Computed values

According to PBEsol, Na2PbGeCl6 (R3) has a calculated E_gap of 2.83 eV.
At the HSE12s level, a two-dimensional (2D) nanosheet of NpO2F2 (R-3m, rhombohedral) (layer number N = 1) shows a net magnetization of 0.20 μ_B/atom.
At the EAM (force field) level, Mg2AuAl (Fmmm) (remark: doubtful: it relaxed to a cell whose proportions differ from the given one's by over 8%) shows a volume per atom of 19.0 Å³/atom.
According to BEEF-vdW, Hf_Ca (11-fold site) in CuCa2Ge2 (C2/m, monoclinic) (1 out of 12) has a density of electronic states g(E) within roughly 0.4 eV on either side of the Fermi level of 0.301 states/eV per atom.
At the r2SCAN level, a (100)-oriented slab of CuRh2W (t_film ≈ 8 Å, surface ∥ parent {110}_tet, Ni replacing the outermost Cu) shows an electron work function of 4.86 eV.
At the HSE06 level, the (100) surface of Co2NiCu (I-4m2) (5.3 Å film) (remark: doubtful: it includes the strain energy of another functional's geometry) shows a surface energy σ of 1.64 J m-2.
According to HSE06, a (10-10)-oriented surface of Al3Co2Ti3 (P-62m, hexagonal) (t_film = 5.8 Å) has a calculated E_gap of 0.00 eV.
At the LDA level, a (0 1 0)-oriented surface of CoMgAs (Pnma, orthorhombic) (t_film = 9.8 Å) (remark: doubtful: it includes the strain energy of another functional's geometry) shows a surface energy σ of 1.38 J m-2.
According to PBEsol, neutral V_P (site 4 of 8) in ordered In0.125Ga0.75Al0.125P (P1, triclinic) (32 atoms per supercell, pure elements as reference) has an energy of formation of 2.23 eV.
At the TASK level, the (110) surface of TaNiAl2 (P4/mmm) (10.0 Å film) shows a density of electronic states g(E) within roughly 0.2 eV on either side of the Fermi level of 0.401 states/eV per atom.
At the vdW-DF-cx level, a (10-10)-oriented slab of Ni5Mn (thickness ≈ 7 Å, indexed as {11-20} in the underlying hexagonal cell, Co substituted for the outermost Ni) shows a net magnetization of 1.45 μ_B/atom.
At the r2SCAN level, Pt2ScSi2 (P4/nmm, tetragonal) shows a volume per atom of 16.1 Å³/atom.
At the r2SCAN level, neutral Pd_Nb in Pd9Nb2Sb (P4/mmm, tetragonal) (periodic cell with 24 atoms) shows a density of electronic states g(E) within roughly 0.4 eV on either side of the Fermi level of 0.493 states/eV per atom.
According to WC, Bi2YbO4I (P4/mmm, tetragonal) has a density of electronic states g(E) within roughly 0.4 eV on either side of the Fermi level of 2.007 states/eV per atom.
According to PBEsol, Sc_Fe in L12 Pd3Fe (Pm-3m, cubic) (1 out of 8) has a density of electronic states g(E) within roughly 0.4 eV on either side of the Fermi level of 0.976 states/eV per atom, a degree of spin polarisation around EF of -40.48 %, a net magnetic moment of the simulation cell (spin only) of 29.4 Bohr magnetons and a maximum spin magnetic moment on a single atom of 3.313 Bohr magnetons.
At the r2SCAN+SOC level, neutral Al_As (next to 2 Al and 2 In) in AlIn2AsSb2 (Pm, monoclinic) (24 atoms per supercell, pure elements as reference) (remark: doubtful: it includes the strain energy of another functional's geometry) shows an energy of formation of 2.32 eV.
According to LDA, a neutral Pt vacancy (site 1 of 3) in Mg2Pt4AlSi3 (P-4m2) (40-atom cell) has a density of electronic states g(E) within roughly 0.4 eV on either side of the Fermi level of 0.419 states/eV per atom.
At the sX-LDA level, GaMg2SbN4 (Pmc2_1, orthorhombic) shows an orientationally averaged effective hole mass (harmonic average) of 1.377 m_e.
According to TASK, a (1 1 0)-oriented surface of Fr2TeS2 (Cmc2_1, orthorhombic) (t_film = 12.8 Å) has an E_vac − E_CBM of 1.03 eV.
According to HSE06, a neutral Mg vacancy (next to 4 Mg, 8 Rh and 2 Si) in Mg2Rh3Si (Cmmm) (36-atom cell, from the pure elements) (remark: doubtful: it includes the strain energy of another functional's geometry) has an energy of formation of 3.33 eV.
At the MS0 level, a (0 1 0)-oriented surface of Hg2MgSeTe2 (Cm, monoclinic) (t_film = 9.0 Å) shows an E_vac − E_CBM of 4.12 eV.
According to BEEF-vdW, Cu_Co in CoIrW2 (P4/mmm, tetragonal) (1 out of 8) has a density of electronic states g(E) within roughly 0.4 eV on either side of the Fermi level of 0.590 states/eV per atom.
According to r2SCAN, the (100) surface of Ta3Mo (I4/mmm) (6.9 Å film) has a mean distance to the closest neighbouring atom of 2.764 Å, a distance between the top and bottom atomic planes of the slab of 4.654 Å and a shortest interatomic contact of 2.734 Å.
According to PET-OMat-S+D3(BJ) (machine-learned potential), a two-dimensional (2D) nanosheet of CuI (P-3m1, trigonal) (thickness of 2 layers) has an energy of cleavage of 0.39 J m-2.
At the EAM (force field) level, Ta5Ti2 (I4/mmm, tetragonal) (remark: without LO-TO splitting) shows a highest phonon wavenumber at q = 0 (without LO–TO splitting) of 245 cm⁻¹.
At the HSE06 level, Ag5Se (P-62m, hexagonal) (remark: doubtful: it includes the strain energy of another functional's geometry) shows a formation energy per atom of 0.02 eV atom⁻¹.
At the r2SCAN level, a (11-20)-oriented surface of CuAuZr (P-6m2, hexagonal) (t_film = 8.9 Å) shows a calculated E_gap of 0.00 eV.
At the PBEsol level, Zr_Y (5-fold site) in Y4C5 (Pbam, orthorhombic) (1 out of 16) (remark: doubtful: the cells may differ in a second way, such as a distortion that only some of them made, so their differences needn't come from the stated change) shows a density of electronic states g(E) within roughly 0.4 eV on either side of the Fermi level of 0.310 states/eV per atom.
According to PBEsol+DMFT, Fe_Mn (site 2 of 2) in MnP4 (Cc, monoclinic) (1 out of 8) has a largest long-lived d-shell local moment in the paramagnetic state of 0.734 Bohr magnetons and a largest equal-time local magnetic moment of any d shell of 1.771 Bohr magnetons.
At the DD-PBE0 level, Cs2PSe5 (P-1, triclinic) shows a calculated widest band gap in the vicinity of the Fermi level of 2.932 eV and a calculated energy separation between the highest filled and lowest empty states of 2.932 eV.
At the mTASK level, Ag2MgSiTe2S2 (C2, monoclinic) shows an electron band mass of 0.30 m_e.
According to r2SCAN, PdNi3Y4Si2 (Cm, monoclinic) has a density of electronic states g(E) within roughly 0.4 eV on either side of the Fermi level of 0.636 states/eV per atom and an excess enthalpy over a mechanical mixture of Immm Y2Ni2Si and Immm Y2Pd2Si of 3.141 meV/atom.